DFT results

SevenNet-0 (machine-learned potential) run on TiNb3CN3(11-20) surface (No. 160), 7.7 Å thick film finished: surface energy = 1.84 J/m2
r2SCAN+rVV10 run on MgRuNiGa(110) surface (No. 216), 4.2 Å thick film finished: surface energy = 1.75 J/m2
DFT-PBEsol run on VAu(010) surface (No. 11), 5.5 Å thick film finished: surface energy = 1.52 J/m2
DFT-PBEsol run on Ba2ZnNAs(010) surface (No. 11), 6.2 Å thick film finished: surface energy = 0.88 J/m2
DFT-PBEsol run on ordered Ta0.5Nb2.5W(100) surface (No. 139), 6.9 Å thick film finished: surface energy = 2.70 J/m2
PET-MAD-S 1.6 (machine-learned potential) run on RbWCl6(11-20) surface (No. 166), 9.5 Å thick film finished: surface energy = 0.05 J/m2
DFT-PBEsol run on Zr2GaN(11-20) surface (No. 160), 6.4 Å thick film finished: surface energy = 1.91 J/m2
HISS run on CaNi2Cu4(101) surface (No. 139), 11.3 Å thick film (remark: doubtful: it includes the strain energy of another functional's geometry) finished: surface energy = 1.44 J/m2
rev-vdW-DF2 run on ScZrRuGa(110) surface (No. 99), 4.6 Å thick film (remark: doubtful: it includes the strain energy of another functional's geometry) finished: surface energy = 1.76 J/m2
MS1 run on La2Y4Sn3O2(101) surface (No. 139), 9.1 Å thick film (remark: doubtful: it includes the strain energy of another functional's geometry) finished: surface energy = 0.95 J/m2
DFT-r2SCAN run on Hf2N2O (C2/m), (100) surface, 11.1 Å film finished: surface energy = 1.83 J/m2
MS-PBEl run on FrNaH2(100) surface (No. 129), 4.5 Å thick film (remark: doubtful: it includes the strain energy of another functional's geometry) finished: surface energy = 0.14 J/m2
DFT (LDA) run on HCdOF(100) surface (No. 31), 12.1 Å thick film finished: surface energy = 0.86 J/m2
DFT (LDA) run on Pd2NiSn4(11-20) surface (No. 166), 10.5 Å thick film (remark: doubtful: it includes the strain energy of another functional's geometry) finished: surface energy = 1.18 J/m2
MACE-MPA-0 (machine-learned potential) run on Pt5Pd4(010) surface (No. 71), 16.5 Å thick film finished: surface energy = 1.96 J/m2
TM run on Cs2K2HgSb2 (R-3m), (11-20) surface, 15.2 Å film (remark: doubtful: it includes the strain energy of another functional's geometry) finished: surface energy = 0.23 J/m2
DFT-HSE06 run on CsLiCdTe2 (I-4m2), (100) surface, 6.9 Å film finished: surface energy = 0.38 J/m2
DFT-PBEsol run on O′3-type Na3SbCo2O6(010) surface, 13.6 Å thick film finished: surface energy = 0.70 J/m2
DFT-PBEsol run on LaFe (R-3m), (11-20) surface, 3.9 Å film finished: surface energy = 1.20 J/m2
AM05 run on ScIn2GaN4(010) surface (No. 12), 8.0 Å thick film (remark: doubtful: it includes the strain energy of another functional's geometry) finished: surface energy = 1.99 J/m2
DFT-HSE06 run on Mn2FeNi(100) surface (No. 119), 7.0 Å thick film (remark: doubtful: it includes the strain energy of another functional's geometry) finished: surface energy = -0.04 J/m2
DFT-r2SCAN run on Ti7Rh(100) surface (No. 71), 4.6 Å thick film finished: surface energy = 2.13 J/m2
WC run on MgAu8Al2(100) surface (No. 12), 13.8 Å thick film (remark: doubtful: it includes the strain energy of another functional's geometry) finished: surface energy = 1.42 J/m2
r2SCAN+D3(BJ) run on RbPS3(110) surface (No. 71), 5.4 Å thick film finished: surface energy = 0.17 J/m2